| Crystal | Space group | System | Theory | Remark | Result |
|---|---|---|---|---|---|
| (110) face of bare tantalum | - | ordered monolayer of the carboxylic acid C13H10O2 (R-COOH → RCOO* + ½ H2, R = biphenyl-4-yl), molecular coverage 3.72 nm⁻², 2 per periodic cell | optB88-vdW on rev-vdW-DF2 geometries | this kind of calculation missed its lab check; such changes were mostly too negative; noisy by about 0.05 eV; a carboxylate has bent over, and binds through its carbon too | change in work function on coating -1.22 eV |
| clean (111) surface of aluminum | - | surface Al atom (bonded to 6 Al, and to 2 O of the adsorbate; 0.2 Å above the adsorbate-free surface's top heavy atom) beside reacted RuO4 (split into O3Ru (on Al) and O (on Al)), surface coverage 0.91 nm⁻² | PBEsol ΔSCF on r2SCAN+rVV10 geometries | its lab check passed, but had no case like this; other products may be lower | core-level Al 2p3/2 binding energy (from the Fermi level, calibrated to one measured line) 73.45 eV; core-level Al 2p3/2 binding-energy shift (relative to the substrate's own line) 0.81 eV |
| HfN | Fm-3m | isolated 0.65 nm thick (111) slab, 5 atomic layers, symmetric Hf termination | DFT (r2SCAN) | not checked against measurements; magnetic here, unlike the bulk, perhaps spuriously | excess energy over the bulk crystal (0 K, surplus atoms referred to Hf metal) 0.467 eV/atom; excess energy per nominal surface area (0 K, surplus atoms referred to Hf metal) 2.13 J/m² |
| the reaction CH3OH* → CH2OH* + H* on Rh(111) precovered with 1.9 (MeCp) per nm² | - | 1.57 nm² cell | rev-vdW-DF2 | this method missed its lab check on clean surfaces' barriers | activation barrier from the adsorbed reactant 0.60 eV; reverse activation barrier from the separately adsorbed products 0.72 eV |
| amorphous indium gallium zinc oxide with an atomic ratio of In:Ga:Zn = 1:4:1 | - | O atom (neighbours Ga at 1.78 Å (which has 3 O), Ga at 1.85 Å (4 O); H at 2.20 Å; 2.04 Å from the defect) at an O vacancy with one H 3.7 Å away (charge 0; as H on metal; the missing O was bonded to 3 Ga; the metals nearest to the vacant site are Ga at 1.5 Å, Zn at 2.1 Å, Ga at 2.6 Å, Ga at 3.1 Å and In at 4.0 Å) | DFT (r2SCAN) | not checked against measurements; a learned potential made the glass; this form is never the stable one in HSE06 | isotropic ¹⁷O hyperfine coupling -26.6 MHz; principal ¹⁷O hyperfine value (smallest in size) -8.0 MHz; principal ¹⁷O hyperfine value (middle in size) -8.9 MHz; principal ¹⁷O hyperfine value (largest in size) -62.9 MHz |
| non-polar orthorhombic (Pbcn) HfO2 with Tb on 6.25% of the cation sites and compensating vacancies on 1.56% of the O sites | - | stress-free, one quasi-random Hf30Tb2O63 cell | r2SCAN+rVV10 | - | volume per cation site 36.35 Å³ |
| CuAl2 | I4/mcm | isolated 1.1 nm thick (100) slab, 11-layer slab, Al-terminated on both sides, outermost Al–Al interlayer spacing 1.09 Å before relaxation, ordered Cl adlayer on the top surface at 3.5 atoms/nm² | PBEsol on rescaled r2SCAN geometries | this method missed its lab check on elements' work functions; partly reconstructed from the ideal cut | work function (mean of the top and bottom faces) 4.82 eV |
| dissociation of adsorbed AlCl3 into adsorbed AlCl2 and Cl on the F-covered, Al-terminated Al3Ti(110) surface (15.0 F nm⁻²) | - | simulation cell of 1.4 nm² in the surface plane | r2SCAN+rVV10//rev-vdW-DF2 | the same calculation in rev-vdW-DF2 missed its lab check on clean surfaces' barriers; the saddle has no imaginary mode on a rigid slab; the surface itself rearranges; counts from the reactant's rearranged layer; may include a further rebuilding of the surface; any barrier to entering the layer is left out | energy of the transition state relative to the gas-phase reactant -0.47 eV |
| Si2N2O | Cmc2_1 | Cr_Si, charge 0, spin 1, about C1 symmetry, nucleus: Si with 1 O at 1.62 Å and 3 N at 1.71 to 1.73 Å, 3.14 Å from the atom with the most spin | PBEsol on HSE06 geometries | - | net spin on the atom (in its Voronoi cell) 0.011 electrons |
| beta-Si3N4 | P63/m | Mg on Si's site next to Si on N's site, on the N site with 3 Si neighbours at a mean 1.74 Å, net spin 0 μB at charge -1 and 1 μB at charge -2, in a metastable form at charge -1 | HISS | this method missed its lab check | transition level above valence band (-1/-2) 4.32 eV; transition level below conduction band (-1/-2) 2.30 eV |
| Lu2Ni2Al | Immm | - | DFT-PBEsol | not checked against measurements | ballistic conductance per area (across the (111) plane) 0.617 ×10¹⁵ S/m²; ballistic conductance per area (mean over all planes) 0.569 ×10¹⁵ S/m² |
| W at the coincidence interface of Cu(111) with Si-terminated 3C-SiC(111) | - | one solute atom per 0.72 nm², matched at 13:9 surface cells, rotated by 13.9°, SiC strained by -1.4% and -1.4% | RPBE | not checked against measurements; an idealized interface, with no sites tried inside the SiC | segregation energy from a substitutional site in bulk Cu (negative if bound) (most stable site) -1.05 eV |
| cleavage of the Si-C bond of SiF3-C6H5 by water in aqueous solution, with SiF3-C6H5 as a cluster model of a low-k film as made or after a plasma | - | in neat water with 3 additional explicit waters, associative route | ωB97M-V/C-PCM//B3LYP-D4 | this method missed its lab check | Gibbs energy of the reactant complex relative to the separated reactants (25 °C) 26.2 kJ/mol; Gibbs energy of the first transition state relative to the separated reactants (Si-O forms, 25 °C) 34.7 kJ/mol; Gibbs energy of the intermediate relative to the separated reactants (adduct, 25 °C) 25.5 kJ/mol; Gibbs energy of the second transition state relative to the separated reactants (Si-C breaks and 3 H transfers, 25 °C) 128.1 kJ/mol; Gibbs energy of the product complex relative to the separated reactants (25 °C) -68.7 kJ/mol |
| cubic Sc2O3 | - | Zr_Sc–Zr_Sc pair, charge 0, on the Sc site with 6 O at 2.08 to 2.16 Å, atom: Zr with 6 O at 2.07 to 2.31 Å, part of the defect | r2SCAN ΔSCF | such values missed their lab check, which had only other elements | core-level Zr 3d binding-energy shift (relative to Zr on Sc's site at charge +1) -1.54 eV; initial-state part of the Zr 3d shift (relative to Zr on Sc's site at charge +1) -0.83 eV; final-state (screening) part of the Zr 3d shift (relative to Zr on Sc's site at charge +1) -0.71 eV |
| GaAs | - | Zr_Ga, ground-state configuration in each charge state | DD-r2SCAN | - | lowest principal value of the elastic dipole (positive if it expands the crystal) (charge 0) 5.9 eV; middle principal value of the elastic dipole (positive if it expands the crystal) (charge 0) 5.9 eV; highest principal value of the elastic dipole (positive if it expands the crystal) (charge 0) 8.2 eV |
| Ru solute atom in the Σ9 (114)/[1-10] symmetric tilt GB of face-centred cubic Ir | - | areal solute density 1/1.25 nm⁻² | RPBE | only its sign in r2SCAN was checked against measurements; the parted cell's thin grains changed as it relaxed | Rice-Wang change in the work of separation per solute atom (negative if embrittling) (solute at its most stable site on either fracture surface) -0.10 eV |